DFT results

We ran HSE06 on brizziite (NaO3Sb) and found that its computed Eg is 4.6 eV. As measured, it has a band gap of 3.6 eV (ilmenite).
When a (010)-oriented orthorhombic GeSi5 surface (Imm2, no. 44) (11.7 Å film, hydrogen-capped) is calculated with HSE06, the computed Eg is 1.6 eV.